First-principles data

Compound	Space group	System	Method	Remark	⁷⁵As principal hyperfine coupling constant of smallest magnitude [MHz]	Intermediate-magnitude principal value of the ⁷⁵As hyperfine tensor [MHz]	Arsenic-75 hyperfine tensor eigenvalue with the largest absolute value [MHz]
zinc-blende GaAs	F-43m	Si on Ga's site next to a vacancy of Ga, charge 0, spin 1, about C1 symmetry, nucleus: As with 1 Si at 2.36 Å and 2 Ga at 2.46 to 2.48 Å, 3.9 Å from the atom with the most spin	DFT-HSE06	the ground state is unsure; rough, as it's sensitive to the k-mesh; the isotropic part lacks core polarization; in a test radical the isotropic part was over 25% off the all-electron value	48.9	49.4	73.8